{"compound": "SnTiSSe3", "space_group": "Cm, monoclinic", "method": "optB88-vdW", "remark": "doubtful: it includes the strain energy of another functional's geometry", "formation enthalpy [eV per atom]": -0.79}
{"compound": "In4HgP4S", "space_group": "R3m, rhombohedral", "method": "PET-MAD-S 1.6 (machine-learned potential)", "formation enthalpy [eV per atom]": -0.36}
{"compound": "In2TeSe", "space_group": "R-3m, rhombohedral", "method": "HSE06", "remark": "doubtful: it includes the strain energy of another functional's geometry", "formation enthalpy [eV per atom]": -0.39}
{"compound": "HfSe5", "space_group": "Cmcm, orthorhombic", "system": "2D sheet, thickness 1 layer", "method": "SCAN", "remark": "doubtful: it includes the strain energy of another functional's geometry", "formation enthalpy [eV per atom]": -0.72}
{"compound": "CuC4NH3I", "space_group": "P-1", "system": "sheet, 1 layer", "method": "MACE-MPA-0+D3(BJ) (machine-learned potential)", "formation enthalpy [eV per atom]": -0.08}
{"compound": "Ta4Se9S3", "space_group": "Pm, monoclinic", "method": "rev-vdW-DF2", "formation enthalpy [eV per atom]": -0.75}
{"compound": "B12SbP", "space_group": "R3m, rhombohedral", "method": "WC", "remark": "doubtful: it includes the strain energy of another functional's geometry", "formation enthalpy [eV per atom]": -0.11}
{"compound": "BiAg16Ca4Sb3", "space_group": "P-43m, cubic", "method": "HSE06", "formation enthalpy [eV per atom]": -0.25}